Calculated properties

Li<sub>2</sub>AgAuS<sub>2</sub> (C2/m) by r2SCANh -> calculated band gap E<sub>g</sub> 2.28 eV
ordered In<sub>1.5</sub>Al<sub>0.5</sub>Ge<sub>0.5</sub>Si<sub>0.5</sub>As<sub>2</sub> (Pmn2<sub>1</sub>) by r2SCAN+rVV10 -> heat of formation -0.31 eV per atom
calcium titanium silicate (C2/c) by HSE06+D3 -> calculated band gap E<sub>g</sub> 4.82 eV
Ca4ZrIr (P4/nmm) by DFT-PBEsol -> heat of formation -0.25 eV per atom